First-principles data

According to MACE-MPA-0 (machine-learned potential), mu-Ta7Ni6 has a lowest ω_opt(Γ) (< 0 if imaginary) of 56.14 1/cm.